Computed values

PBE predicts that TlNi2S3 (P-3m1, trigonal) has a computed minimum direct band gap of 0.41 eV.
r2SCAN gives CaSc2ThO6 (P21/m) a D_calc of 5.92 g/cm^3 and a cohesive energy of 7.10 eV atom⁻¹.
PBE predicts that Mg2(OH)3Cl (R-3m) has a mean atomic volume of 11 A^3/atom.
r2SCAN predicts that Tm2Rh3Cu (R-3m, rhombohedral) has a ΔEf of -0.7 eV atom⁻¹.
r2SCAN predicts that Na7NbSiSe8 (P1, triclinic) has a D_calc of 3.34 g/cm^3.
PBEsol gives KAl2H7 (P4/mmm, tetragonal) a computed bandgap energy of 1.4 eV.
r2SCAN gives LiLuSi2N4 (P2_1, monoclinic) a net magnetization of 0.0 μB per atom.
r2SCAN gives CsTaTe3 (Cmc2_1, orthorhombic) a mean atomic volume of 37 A^3/atom.
HSE06 gives AgGaSiTe4 (Pc) a computed minimum direct band gap of 2.07 eV.
r2SCAN+U gives Ag2FeO4 (Fddd, orthorhombic) a net magnetization of 0.6 μB per atom.
r2SCAN gives BaSr(BH4)3Cl (Cmcm, orthorhombic) a net magnetization of 0.0 μB per atom.
r2SCAN+rVV10 gives CsAgFe2Te4 (P2, monoclinic) a D_calc of 5.09 g/cm^3 and a cohesive energy of 3.29 eV atom⁻¹.